r2SCAN meta-GGA gives AuSn2P (space group R-3m) an incompressibility of 78 GPa.

r2SCAN+rVV10 predicts that Sc₆Sn₂O (space group P3̄m1) has an incompressibility of 87 GPa.